DFT results

Crystal & Symmetry & Theory & Remark & Formation energy [eV per atom] & measured \\
\hline
Mo-Ir-Ni compound Mo$_2$IrNi & I4/mmm & PET-OMat-S (machine-learned potential) & - & -0.14 & - \\
Hf$_3$TiGe$_2$ (hafnium titanium germanide) & Fmm2 & WC & - & -0.66 & - \\
Al$_5$P$_3$Bi$_2$ & R3m & DFT (LDA) & - & -0.27 & - \\
Sc-Cu compound ScCu$_2$ & P6/mmm & RPA@r2SCAN & - & -0.19 & - \\
Mn$_{10}$PbSi (manganese lead silicide) & C2/m & BLYP & doubtful: it includes the strain energy of another functional's geometry & 0.35 & - \\
CsZnAs (cesium zinc arsenide) & P6$_3$/mmc & GAM & - & -0.24 & - \\
La$_2$RuP (lanthanum ruthenium phosphide) & Amm2 & DFT-r2SCAN & - & -0.92 & - \\
MgZnSiO4 & Imma & DFT-PBEsol & - & -2.41 & - \\
MnSnTaS$_6$ (manganese tin tantalum sulfide) & P3m1 & DFT (LDA) & - & -0.72 & - \\
CsRhF$_6$ (cesium rhodium fluoride) & R$\bar{3}$ & SevenNet-0 (machine-learned potential) & - & -1.85 & - \\
Mg5Zn & P-6m2 & mBEEF & - & 0.00 & - \\
TlHgInCl$_6$ (thallium mercury indium chloride) & P312 & DFT-r2SCAN & - & -1.15 & - \\
Ta$_2$SiC & P6$_3$/mmc & DFT-PBEsol & - & -0.61 & - \\
AgGaSiSe$_4$ & I$\bar{4}$ & SG4 & doubtful: it includes the strain energy of another functional's geometry & -0.40 & - \\
ScCuMnGe2 & I-4m2 & DFT-PBEsol & - & -0.38 & - \\
BaSr$_3$Mg$_2$Sb$_2$As$_2$ & Cm & DFT-HSE06 & - & -1.13 & - \\
Ba2SrMgO & P4/mmm & OFR2 & - & -1.08 & - \\
strontium sulfate & I4$_1$/amd & DFT (LDA) & - & -2.57 & SrSO4 (Pnma): formation enthalpy -1444.7 kJ/mol (298 K) \\
BaZnBO3F & P-6 & r2SCAN+D3(BJ)-ATM & - & -2.83 & - \\
Ca$_3$Pb$_6$BiSb$_2$ (calcium lead bismuth antimonide) & C2/m & DFT-r2SCAN & - & -0.44 & - \\
ZnAlSbTe & R3m & DFT-PBEsol & - & -0.25 & - \\
AlY$_2$LuO$_6$ (aluminum yttrium lutetium oxide) & P3m1 & SCAN+rVV10 & doubtful: it includes the strain energy of another functional's geometry & -3.58 & - \\
LiBa4AuC2O10 & I-42m & DFT-r2SCAN & - & -2.29 & - \\
Ga$_4$Br$_3$Cl & Cm & rVV10 & - & -0.80 & - \\
W-Pt-In compound WPt$_2$In & P4/mmm & PET-MAD-S 1.6 (machine-learned potential) & - & -0.30 & - \\
TiMoCu2Ge4 & P4mm & DFT-r2SCAN & - & -0.18 & - \\
K$_2$AlTlTe$_4$ (potassium aluminum thallium telluride) & I$\bar{4}$2m & PET-OMAD-S+D3(BJ) (machine-learned potential) & - & -0.62 & - \\
K-Na-Ba-Sn compound KNaBaSn & F$\bar{4}$3m & r2SCAN+D3(BJ) & - & -0.42 & - \\
ZnY$_3$N (zinc yttrium nitride) & Pm$\bar{3}$m & TM & - & -0.85 & - \\
TiMoRu3Ir3 & P4mm & mBEEF & - & -0.37 & - \\
Zr$_2$TiSnS$_6$Se$_2$ & Cm & HSE06+D3(BJ) & - & -1.38 & - \\
Au-Mg-Al compound Au$_6$MgAl & Fm$\bar{3}$m & DFT-PBEsol & - & -0.31 & - \\